First-principles data

When an O atom (bonded to 1 In and 2 Ga; 3.30 Å from the defect) at an O vacancy holding two H (charge +2; as one H on metal and a hydroxyl; the missing O was bonded to 2 In and 2 Ga; nearest metals Ga at 1.8 Å, In at 2.0 Å, Ga at 2.4 Å, In at 2.6 Å and In at 3.7 Å) in amorphous InGaZnO4 quenched at 270 K/ps is calculated with LAK on r²SCAN geometries (remark: such values missed their lab check; a learned potential made the glass), the quadrupole coupling C_Q of ¹⁷O is 5.39 MHz.